Simulation summary

r²SCAN+D4 gives a neutral nitrogen monovacancy (V_N) in Ba3N (P-31m) (supercell of 24 atoms, under barium-rich conditions) (remark: doubtful: it includes the strain energy of another functional's geometry) a formation energy E_f of 0.53 eV.
rev-vdW-DF2 gives a neutral Se vacancy (site 2 of 7) in Sn2Mo2SSe7 (P3m1) (36-atom cell, from the pure elements) a formation energy E_f of 2.56 eV.
r2SCAN gives a neutral zirconium monovacancy (V_Zr) in ZrTiN2 (P4/mmm) (relative to the pure elements, supercell of 32 atoms) a formation energy E_f of 3.58 eV.
PBEsol predicts that a neutral strontium monovacancy (V_Sr) (10-fold site) in Sr2Ca2Sb2O (Imm2) (relative to the pure elements, supercell of 35 atoms) has a formation energy E_f of 4.00 eV.
PBEsol predicts that a neutral tungsten monovacancy (V_W) (next to 4 Co and 4 W) in TaCoW2 (F-43m) (relative to the pure elements, supercell of 32 atoms) (remark: not the ground state) has a formation energy E_f of 2.63 eV.
PBE gives neutral calcium on the platinum site (Ca_Pt) in CaPtO3 (Cmcm) (relative to the pure elements, supercell of 30 atoms) a formation energy E_f of -2.73 eV.
r2SCAN gives a neutral titanium monovacancy (V_Ti) in TiIrO4 (Cmmm) (relative to the pure elements, supercell of 24 atoms) (remark: doubtful: it includes the strain energy of another functional's geometry) a formation energy E_f of 10.59 eV.
PBEsol predicts that a neutral C vacancy (next to 6 Ti) in WTi3C4 (R-3m) (32-atom cell, from the pure elements) has a formation energy E_f of 0.92 eV.